First-principles data

r²SCAN predicts that Si at the Σ9 (221)[1-10] symmetric tilt grain boundary in fcc Cu (substituting for Cu 1.6 Å from the boundary plane, one solute atom per 0.77 nm²) (remark: this method missed its lab check) has a segregation energy from a substitutional site in bulk Cu (negative if bound) of -0.06 eV.